DFT results

Formula & Symmetry & Case & Functional & Result \\
\hline
Mg3WN3 (001) surface & Cmcm & 6.6 Å film & r2SCAN & ⟨dNN⟩ 1.980 angstrom; film thickness t from the outermost nuclear positions 4.670 angstrom; minimum nearest-neighbour distance 1.824 angstrom \\
BeHgZnTe3 (010) surface & Imm2 & 8.5 Å film & LDA & ionization potential 5.11 eV \\